First-principles data

orthorhombic MgHfO₃ (Pnma) by r2SCAN => 5d orbital population per Hf atom (occupied states) 1.7, centre of gravity of the occupied Hf 5d states with respect to the top of the valence band -3.27 eV, 2p orbital population per O atom (occupied states) 5.1, centre of gravity of the occupied O 2p states with respect to the top of the valence band -2.13 eV
hexagonal Hf₃Pd₂PtAl₃ (P6̄) by r2SCAN => 5d orbital population per Hf atom (occupied states) 2.9, occupied Hf 5d band centre relative to EF -2.65 eV, 4d orbital population per Pd atom (occupied states) 9.2, occupied Pd 4d band centre relative to EF -4.23 eV, 5d orbital population per Pt atom (occupied states) 8.8, occupied Pt 5d band centre relative to EF -4.38 eV
Ag4Zn3 (P6/mmm) by r2SCAN => 4d orbital population per Ag atom (occupied states) 9.9, occupied Ag 4d band centre relative to EF -4.80 eV, 3d orbital population per Zn atom (occupied states) 10, occupied Zn 3d band centre relative to EF -7.81 eV
tetragonal Y₂MgAl₂ (P4/mbm) by r2SCAN => 4d orbital population per Y atom (occupied states) 2.2, occupied Y 4d band centre relative to EF -1.37 eV, 3p orbital population per Al atom (occupied states) 2.6, occupied Al 3p band centre relative to EF -1.79 eV
trigonal Ba₂NiPtO₆ (P3̄m1) by r²SCAN+U => 2p orbital population per O atom (occupied states) 5.0, centre of gravity of the occupied O 2p states with respect to the top of the valence band -2.88 eV
orthorhombic Ru₂GeAs (Pmc2₁) by r2SCAN => 4d orbital population per Ru atom (occupied states) 7.4, occupied Ru 4d band centre relative to EF -2.55 eV, 4s orbital population per Ge atom (occupied states) 1.3, occupied Ge 4s band centre relative to EF -9.16 eV, 4p orbital population per Ge atom (occupied states) 2.6, occupied Ge 4p band centre relative to EF -3.88 eV
La6TcBr10 (P-1) by r²SCAN+rVV10 => 4p orbital population per Br atom (occupied states) 5.3, centre of gravity of the occupied Br 4p states with respect to the top of the valence band -4.60 eV
monoclinic SrCuSbTe₃ (P2₁/m) by r²SCAN+rVV10 => 3d orbital population per Cu atom (occupied states) 9.9, centre of gravity of the occupied Cu 3d states with respect to the top of the valence band -2.34 eV, 5s orbital population per Sb atom (occupied states) 2.0, centre of gravity of the occupied Sb 5s states with respect to the top of the valence band -9.10 eV, 5p orbital population per Sb atom (occupied states) 2.6, 5s orbital population per Te atom (occupied states) 1.8